DFT results

* Sc2FeS4 (I41/amd), neutral Sc vacancy, 28-atom cell: DFT (r2SCAN) mean density of states in a window of roughly ±0.4 eV centred on EF 0.279 states/eV per atom, near-EF spin polarization -95.51 %, M_tot per cell 19 Bohr magnetons, maximum local spin moment 3.680 Bohr magnetons